## ZrMnPd6 (space group P4/mmm, No. 123), on the lattice of TaMnPd6
MACE-MPA-0 (machine-learned potential) results
C44: 103.9 GPa
Poisson's ratio (Voigt–Reuss–Hill average): 0.312
longitudinal sound speed in the polycrystalline material: 5.207 km s⁻¹
polycrystalline transverse sound velocity: 2.719 km s⁻¹
Debye temperature from elastic constants: 363.4 K

## In2Al5As4Bi3 (space group R3m, No. 160)
PET-OMat-S (machine-learned potential) results
C44: 19.20 GPa
Poisson's ratio (Voigt–Reuss–Hill average): 0.304
longitudinal sound speed in the polycrystalline material: 3.726 km s⁻¹
polycrystalline transverse sound velocity: 1.976 km s⁻¹
Debye temperature from elastic constants: 213.6 K

## Ti4AlC2Te (space group P-6m2, No. 187)
PET-OMAD-S (machine-learned potential) results
C44: 100.0 GPa
Poisson's ratio (Voigt–Reuss–Hill average): 0.231
longitudinal sound speed in the polycrystalline material: 6.823 km s⁻¹
polycrystalline transverse sound velocity: 4.036 km s⁻¹
Debye temperature from elastic constants: 549.2 K

## CaAgGe (space group P63/mmc)
PET-OMat-S (machine-learned potential) results
C44: 26.36 GPa
Poisson's ratio (Voigt–Reuss–Hill average): 0.257
longitudinal sound speed in the polycrystalline material: 3.978 km s⁻¹
polycrystalline transverse sound velocity: 2.274 km s⁻¹
Debye temperature from elastic constants: 267.5 K

## PtFe6Ni7 (space group P4/mmm, No. 123)
PET-OMat-S (machine-learned potential) results
C44: 114.5 GPa
Poisson's ratio (Voigt–Reuss–Hill average): 0.304
longitudinal sound speed in the polycrystalline material: 5.540 km s⁻¹
polycrystalline transverse sound velocity: 2.941 km s⁻¹
Debye temperature from elastic constants: 432.2 K

## Zn7STe6 (space group I-4m2, No. 119)
PET-OMat-S (machine-learned potential) results
C44: 29.27 GPa
Poisson's ratio (Voigt–Reuss–Hill average): 0.291
longitudinal sound speed in the polycrystalline material: 3.729 km s⁻¹
polycrystalline transverse sound velocity: 2.026 km s⁻¹
Debye temperature from elastic constants: 221.3 K

## MgGeTe2 (space group P4/mmm, No. 123)
DFT (PBEsol) results
C44: 24.42 GPa
Poisson's ratio (Voigt–Reuss–Hill average): 0.227
longitudinal sound speed in the polycrystalline material: 4.242 km s⁻¹
polycrystalline transverse sound velocity: 2.523 km s⁻¹
Debye temperature from elastic constants: 281.7 K

## MnCo3Ga4 (space group P4/mmm)
PET-OMat-S (machine-learned potential) results
C44: 92.39 GPa
Poisson's ratio (Voigt–Reuss–Hill average): 0.308
longitudinal sound speed in the polycrystalline material: 5.227 km s⁻¹
polycrystalline transverse sound velocity: 2.752 km s⁻¹
Debye temperature from elastic constants: 396.3 K

## Sr4GeS5 (space group I4/m)
PET-MAD-S 1.6 (machine-learned potential) results
C44: 26.07 GPa
Poisson's ratio (Voigt–Reuss–Hill average): 0.229
longitudinal sound speed in the polycrystalline material: 5.202 km s⁻¹
polycrystalline transverse sound velocity: 3.085 km s⁻¹
Debye temperature from elastic constants: 342.0 K

## Hg3S2Se (space group R3m, No. 160)
MACE-MPA-0 (machine-learned potential) results
C44: 11.34 GPa
Poisson's ratio (Voigt–Reuss–Hill average): 0.362
longitudinal sound speed in the polycrystalline material: 2.936 km s⁻¹
polycrystalline transverse sound velocity: 1.365 km s⁻¹
Debye temperature from elastic constants: 150.0 K

## HfTaAl (space group P63/mmc, No. 194), on the lattice of HfZrAl
MACE-MPA-0 (machine-learned potential) results
C44: 30.20 GPa
Poisson's ratio (Voigt–Reuss–Hill average): 0.320
longitudinal sound speed in the polycrystalline material: 3.438 km s⁻¹
polycrystalline transverse sound velocity: 1.770 km s⁻¹
Debye temperature from elastic constants: 216.9 K

## Ti2MnPt2CuAl2 (space group P-4m2, No. 115)
MACE-MPA-0 (machine-learned potential) results
C44: 100.1 GPa
Poisson's ratio (Voigt–Reuss–Hill average): 0.348
longitudinal sound speed in the polycrystalline material: 4.805 km s⁻¹
polycrystalline transverse sound velocity: 2.321 km s⁻¹
Debye temperature from elastic constants: 320.8 K

## Rh4As4Te3Se (space group R3, No. 146)
MACE-MPA-0 (machine-learned potential) results
C44: 73.14 GPa
Poisson's ratio (Voigt–Reuss–Hill average): 0.268
longitudinal sound speed in the polycrystalline material: 5.004 km s⁻¹
polycrystalline transverse sound velocity: 2.819 km s⁻¹
Debye temperature from elastic constants: 344.9 K

## ZrTa5Si4 (space group P4/m, No. 83)
PET-OMat-S (machine-learned potential) results
C44: 124.9 GPa
Poisson's ratio (Voigt–Reuss–Hill average): 0.260
longitudinal sound speed in the polycrystalline material: 5.477 km s⁻¹
polycrystalline transverse sound velocity: 3.121 km s⁻¹
Debye temperature from elastic constants: 407.5 K

## Zr4CrAlN2 (space group P-6m2, No. 187)
MACE-MPA-0 (machine-learned potential) results
C44: 46.68 GPa
Poisson's ratio (Voigt–Reuss–Hill average): 0.245
longitudinal sound speed in the polycrystalline material: 5.343 km s⁻¹
polycrystalline transverse sound velocity: 3.107 km s⁻¹
Debye temperature from elastic constants: 405.0 K

## ThSi2-type BaGe2 (space group I41/amd, No. 141)
MACE-MPA-0 (machine-learned potential) results
C44: 15.73 GPa
Poisson's ratio (Voigt–Reuss–Hill average): 0.331
longitudinal sound speed in the polycrystalline material: 3.612 km s⁻¹
polycrystalline transverse sound velocity: 1.816 km s⁻¹
Debye temperature from elastic constants: 197.6 K